DFT results

Q: What does LDA give for Sn₂GeSe₆ (space group P3̄1m) (+2.4% biaxial strain in the (0001) plane)?
A: The volume is 24 Å³ per atom.

Q: What does PBE+U give for HgEu₂Li₂ (space group P4/mbm)?
A: The volume is 30 Å³ per atom.

Task: estimate the rigid-ion Morse (force field) result for ordered Mg₀.₂₅Zn₀.₇₅O (space group Cc).
Answer: volume 12 Å³ per atom

Task: estimate the SevenNet-l3i5 (machine-learned potential) result for Al₂InGa₂N₅ (space group R3m) (+2% biaxial strain in the (0001) plane).
Answer: volume 10 Å³ per atom